Computed values

crystal & space group & functional & remark & result \\
\hline
Pb2Cd2SSe3 & Pm, no. 6 & rev-vdW-DF2 & - & hole mass (harmonic mean over directions) 0.463 m_e; shear modulus (Hill average) 23.94 GPa; Young's modulus (Hill average) 62.68 GPa; Poisson's ratio (Hill average) 0.309; longitudinal speed of sound in a polycrystal 3.462 km/s \\
KTlH2I4 & I422 & HSE & doubtful & hole mass (harmonic mean over directions) 0.962 m_e \\
AgHg2GaSe4 & I-42m, no. 121 & TASK & - & hole mass (harmonic mean over directions) 0.185 m_e \\
LuZn2SbSO5 & P1, no. 1 & HLE17 & doubtful & hole mass (harmonic mean over directions) 1.347 m_e \\